According to r²SCAN+rVV10, lead indium bromide (PbInBr$_3$) (No. 11) has a highest phonon frequency of 160 cm-1, a highest longitudinal phonon frequency at gamma of 160 cm-1, a mean phonon frequency of 69 cm-1, a Debye temperature of the mean phonon frequency of 132 K, a widest phonon gap of 0 cm-1 and a zero point energy of 12.8 meV/atom.

According to r²SCAN+U+rVV10, zinc chromium fluoride (ZnCr$_2$F$_{12}$) (No. 2) has a highest phonon frequency of 794 cm-1, a highest longitudinal phonon frequency at gamma of 794 cm-1, a mean phonon frequency of 324 cm-1, a Debye temperature of the mean phonon frequency of 622 K, a widest phonon gap of 52 cm-1 and a zero point energy of 60.3 meV/atom.

At the r2SCAN meta-GGA level, scheelite-type neodymium(III) arsenate shows a highest phonon frequency of 890 cm-1, a highest longitudinal phonon frequency at gamma of 890 cm-1, a mean phonon frequency of 388 cm-1, a Debye temperature of the mean phonon frequency of 744 K, a widest phonon gap of 235 cm-1 and a zero point energy of 72.1 meV/atom.

At the r2SCAN meta-GGA level, ScCuSi (P-62m) shows a highest phonon frequency of 396 cm-1, a mean phonon frequency of 224 cm-1, a Debye temperature of the mean phonon frequency of 429 K, a widest phonon gap of 0 cm-1, a zero point energy of 41.6 meV/atom and an isochoric specific heat at 298 K of 0.492 J/(g K).